First-principles data

Crystal & System & Method & Remark & Core-level Ru 3d5/2 binding energy (from the Fermi level, calibrated to one measured line) [eV] & Core-level Ru 3d5/2 binding-energy shift (relative to the substrate's own line) [eV] \\
\hline
adsorbate-free Ru(0001) & surface Ru atom (bonded to 9 Ru, and to C of the adsorbate; 0.1 Å above the adsorbate-free surface's top heavy atom) beside reacted EtI (split into C2H5 (on Ru) and I (on Ru)), 0.99 nm⁻² coverage & RPBE ΔSCF on r²SCAN+rVV10 geometries & its lab check passed, but had no case like this; other products may be lower & 279.69 & -0.31 \\